Simulation summary

Calculations on LaMgGeBr (space group R-3m) with r2SCAN+rVV10 yield a mean electron mass of 0.61 electron masses.